First-principles data

When the splitting of a free [TaCl5]2 molecule into two separate TaCl5 monomers is calculated with r2SCAN-D4//ωB97X-D3(BJ) (remark: not checked against measurements), the bond strength (BDE, 0 K) is 0.61 eV.
We ran B2GP-PLYP-D3(BJ)//ωB97X-D3(BJ) on the reaction SnCl2Br2(g) → SnCl2Br(g) + Br(g) (remark: not checked against measurements) and found that its bond strength (BDE, 0 K) is 2.97 eV.
When the gas-phase dissociation InMe(vinyl) → In(vinyl) + CH3 is calculated with r2SCAN-D4//ωB97X-D3(BJ) (remark: not checked against measurements), the bond strength (BDE, 0 K) is 1.04 eV.
We ran PBE0-D3(BJ)//ωB97X-D3(BJ) on the gas-phase dissociation TeCl(SH) → Te(SH) + Cl (remark: not checked against measurements) and found that its bond strength (BDE, 0 K) is 2.61 eV.
We ran ωB97M-V//ωB97X-D3(BJ) on the gas-phase dissociation OsBr2 → OsBr + Br (remark: not checked against measurements; includes a large, rough spin-orbit shift) and found that its bond strength (BDE, 0 K) is 3.56 eV.
We ran r2SCAN-D4//ωB97X-D3(BJ) on the reaction HfF3Cl(g) → HfF2Cl(g) + F(g) (remark: not checked against measurements) and found that its bond strength (BDE, 0 K) is 6.89 eV.
When the reaction SF3Br(g) → SF3(g) + Br(g) is calculated with B2GP-PLYP-D3(BJ)//ωB97X-D3(BJ) (remark: not checked against measurements), the bond strength (BDE, 0 K) is 1.69 eV.
We ran B2GP-PLYP-D3(BJ)//ωB97X-D3(BJ) on the gas-phase dissociation GaCl2(dmae) → GaCl2 + dmae (dmae: 2-dimethylaminoethoxo) (remark: not checked against measurements) and found that its bond strength (BDE, 0 K) is 5.02 eV.
When the reaction TaCl2Br(g) → TaClBr(g) + Cl(g) is calculated with ωB97M-V//ωB97X-D3(BJ) (remark: not checked against measurements; a ground state's spin is unsure), the bond strength (BDE, 0 K) is 4.80 eV.
When the gas-phase dissociation CoCl2(NMe3) → CoCl2 + NMe3 is calculated with PBE0-D3(BJ)//ωB97X-D3(BJ) (remark: not checked against measurements), the bond strength (BDE, 0 K) is 1.30 eV.
We ran CCSD(T)//ωB97X-D3(BJ) on the gas-phase dissociation POI → PO + I (remark: not checked against measurements) and found that its bond strength (BDE, 0 K) is 2.25 eV.
We ran CCSD(T)//ωB97X-D3(BJ) on the gas-phase dissociation AlClBr → AlBr + Cl (remark: not checked against measurements) and found that its bond strength (BDE, 0 K) is 2.98 eV.
We ran B2GP-PLYP-D3(BJ)//ωB97X-D3(BJ) on the gas-phase dissociation LaHCl2 → LaHCl + Cl (remark: not checked against measurements) and found that its bond strength (BDE, 0 K) is 5.29 eV.
We ran r2SCAN-D4//ωB97X-D3(BJ) on the gas-phase dissociation (SiMeCl2)2 → CH3SiCl2SiCl2 + CH3 (parent molecule: 1,1,2,2-tetrachloro-1,2-dimethyldisilane) (remark: not checked against measurements) and found that its bond strength (BDE, 0 K) is 3.51 eV.
We ran ωB97M-V//ωB97X-D3(BJ) on the reaction CH3CCl3(g) → CH3CCl2(g) + Cl(g) (parent molecule: 1,1,1-trichloroethane) (remark: not checked against measurements) and found that its bond strength (BDE, 0 K) is 3.16 eV.
When the gas-phase dissociation GeH3(SiMe3) → GeH2(SiMe3) + H is calculated with PBE0-D3(BJ)//ωB97X-D3(BJ) (remark: not checked against measurements), the bond strength (BDE, 0 K) is 3.31 eV.
We ran B2GP-PLYP-D3(BJ)//ωB97X-D3(BJ) on the gas-phase dissociation WHCl3 → WHCl2 + Cl (remark: not checked against measurements) and found that its bond strength (BDE, 0 K) is 4.36 eV.
We ran B2GP-PLYP-D3(BJ)//ωB97X-D3(BJ) on the gas-phase dissociation Co(CO)2(NO)(NCMe) → Co(CO)(NO)(NCMe) + CO (NCMe: acetonitrile) (remark: not checked against measurements) and found that its bond strength (BDE, 0 K) is 1.31 eV.
We ran r2SCAN-D4//ωB97X-D3(BJ) on the gas-phase dissociation SiEt2Cl → SiEtCl + C2H5 (remark: not checked against measurements) and found that its bond strength (BDE, 0 K) is 2.31 eV.
We ran B2GP-PLYP-D3(BJ)//ωB97X-D3(BJ) on the gas-phase dissociation AlMe2(NEtMe) → AlMe(NEtMe) + CH3 (remark: not checked against measurements) and found that its bond strength (BDE, 0 K) is 3.49 eV.
When the gas-phase dissociation SnCl2(NEt2) → SnCl2 + NEt2 is calculated with PBE0-D3(BJ)//ωB97X-D3(BJ) (remark: not checked against measurements), the bond strength (BDE, 0 K) is 1.06 eV.
We ran CCSD(T)//ωB97X-D3(BJ) on the gas-phase dissociation GeMe(OH) → GeMe + OH (remark: not checked against measurements) and found that its bond strength (BDE, 0 K) is 4.44 eV.
When the removal of SiH3 from gaseous Al(SiH3)Cl to leave AlCl is calculated with CCSD(T)//ωB97X-D3(BJ) (remark: not checked against measurements), the bond strength (BDE, 0 K) is 0.98 eV.
We ran B2GP-PLYP-D3(BJ)//ωB97X-D3(BJ) on the gas-phase dissociation Ti(NMe2)(OH)2 → Ti(OH)2 + NMe2 (remark: not checked against measurements) and found that its bond strength (BDE, 0 K) is 3.54 eV.